Q: What does MACE-MPA-0 (machine-learned potential) give for LiCo2O3 in No. 15?
A: The lowest zone-centre optic mode frequency (negative when imaginary) is 83.43 cm⁻¹.

Q: What does PBEsol give for AgLi7O4 in No. 166?
A: The lowest zone-centre optic mode frequency (negative when imaginary) is -108.4 cm⁻¹, the ⟨ε_∞⟩ is 3.642, the long-wavelength index of refraction (isotropic average) is 1.909 and the linear birefringence (e-ray index minus o-ray index) is 0.049.

Task: estimate the PBEsol result for CsKSe in No. 216.
Answer: lowest zone-centre optic mode frequency (negative when imaginary) 85.57 cm⁻¹ and ⟨ε_∞⟩ 3.530

Task: estimate the PBEsol result for wurtzite indium mononitride in No. 186 (+3% isotropic strain within the (10-10) plane).
Answer: lowest zone-centre optic mode frequency (negative when imaginary) 81.94 cm⁻¹

Task: estimate the SevenNet-0 (machine-learned potential) result for W2Co2CS in No. 31.
Answer: lowest zone-centre optic mode frequency (negative when imaginary) -73.90 cm⁻¹

Task: estimate the r2SCAN result for Fe3Al in Fm-3m.
Answer: lowest zone-centre optic mode frequency (negative when imaginary) 180.2 cm⁻¹

Q: What does PBEsol give for Ge5C3 in P-43m?
A: The lowest zone-centre optic mode frequency (negative when imaginary) is 139.3 cm⁻¹.

Task: estimate the PBEsol result for NiAl2 in No. 164 (uniaxial ε_[0001] = -2.4%, ε_⊥ = 0).
Answer: lowest zone-centre optic mode frequency (negative when imaginary) 185.4 cm⁻¹